Calculated properties

A surface Mo atom (bonded to 10 Mo, and to P and Cl of the adsorbate; 0.1 Å above the adsorbate-free surface's top heavy atom) beside reacted PCl3 (split into P (on Mo) and 3 × Cl (on Mo)) on bare Mo(110) (coverage 0.89 per nm²) was studied in r2SCAN+rVV10 (remark: other products may be lower), where its shortest bond length Mo-Mo equals 2.67 Å, its longest bond length Mo-Mo equals 3.29 Å, its bond length Mo-P (to the adsorbate) equals 2.43 Å and its bond length Mo-Cl (to the adsorbate) equals 2.63 Å. Within r2SCAN, an O atom (bonded to 2 Ga and 1 Zn; 3.49 Å from the defect) at interstitial H (charge -1; as H on metal; nearest metals Ga at 1.6 Å, Ga at 2.5 Å, Zn at 2.8 Å, Zn at 2.9 Å and Zn at 3.4 Å) in amorphous indium gallium zinc oxide with an atomic ratio of In:Ga:Zn = 1:3:2 (remark: such values missed their lab check; a learned potential made the glass; usually not the lowest form at this charge; includes a lasting rearrangement of the glass) is found to have a quadrupole coupling C_Q of ¹⁷O of -4.41 MHz and a field-gradient asymmetry η of 0.71. Within r2SCAN, an O atom (bonded to 3 In at 2.12 to 2.17 Å) in amorphous oxide of In and Ga in the atomic ratio 3:1 (melt-quench model no. 3, without defects) (remark: such values missed their lab check; a learned potential made the glass) is found to have a quadrupole coupling C_Q of ¹⁷O of 3.60 MHz and a field-gradient asymmetry η of 0.30. SiHF2(ads) → SiHF(ads) + F(ads) on CoSi(100) with mixed Co/Si termination was studied in harmonic transition-state theory on rev-vdW-DF2 (remark: this method missed its lab check on barriers), where its log10 of the forward rate constant in s⁻¹ (200 °C) equals 5.6, its log10 of the forward rate constant in s⁻¹ (300 °C) equals 6.9, its log10 of the forward rate constant in s⁻¹ (400 °C) equals 7.7 and its log10 of the backward rate constant in s⁻¹ (300 °C, per site at unit coverages) equals 11.5. Within RPBE//rev-vdW-DF2, the surface step AlH2(N(CH3)2)* → AlH(N(CH3)2)* + H* on the Al-terminated Al3Ta(110) surface (remark: the top lies below the separated reactants or products) is found to have an activation barrier from the adsorbed reactant of 0.46 eV and an energy of the transition state relative to the gas-phase reactant of -1.11 eV. A Ga atom (bonded to 4 O at 1.81 to 1.93 Å) in amorphous indium gallium zinc oxide with an atomic ratio of In:Ga:Zn = 1:1:2 (melt-quench model no. 3, without defects) was studied in HSE06 on r2SCAN geometries (remark: such values missed their lab check; a learned potential made the glass), where its quadrupole coupling C_Q of ⁷¹Ga equals 20.6 MHz. an interstitial O2 molecule in amorphous In-Ga-Zn oxide (In:Ga:Zn = 5:1:6) (mean over sites beside voids) was studied in HSE06 (remark: a learned potential made the glass; not checked against measurements, and a related check on crystals missed), where its effective correlation energy U equals 0.43 eV. the gas-phase ion-pair formation e⁻ + FeBr2(CO)2 → FeBr(CO)2⁺ + Br⁻ + e⁻ was studied in B2GP-PLYP-D3(BJ)//ωB97X-D3(BJ) (remark: not checked against measurements), where its thermochemical threshold energy at 0 K equals 7.27 eV.